Compound; Space group; Theory; Formation energy [eV/atom]
AgSb2Te4; R-3m; r²SCAN+D3(BJ); -0.11